Calculated properties

HSE06, with the vacuum from r²SCAN+rVV10 gives an O3SbTl(0001) slab (P-31c) an ionization energy (HSE06) of 5.40 eV and a HSE06 electron affinity of the most stable surface of 2.16 eV.